Calculated properties

Formula	Functional	Result
free-standing 2H-MoSe2 monolayer with an Mn interstitial inside the layer	hybrid DFT (HSE06)	thermodynamically stable charge state with the Fermi level at mid-gap 0.00 e; highest stable charge state 1 e; smallest stable q (signed) -1 e
F_S point defect in a free-standing Cairo-pentagonal PdS2 monolayer	rev-vdW-DF2	thermodynamically stable charge state with the Fermi level at mid-gap 0.00 e
adatom of H on free-standing monolayer WSe2 (2H) under 2% biaxial compression	dielectric-dependent range-separated hybrid r2SCAN	thermodynamically stable charge state with the Fermi level at mid-gap 0.00 e; highest stable charge state 1 e; smallest stable q (signed) -1 e
Zr-for-B substitution in a suspended h-BN monolayer	dielectric-dependent range-separated hybrid r2SCAN	thermodynamically stable charge state with the Fermi level at mid-gap 0.00 e; highest stable charge state 1 e; smallest stable q (signed) -1 e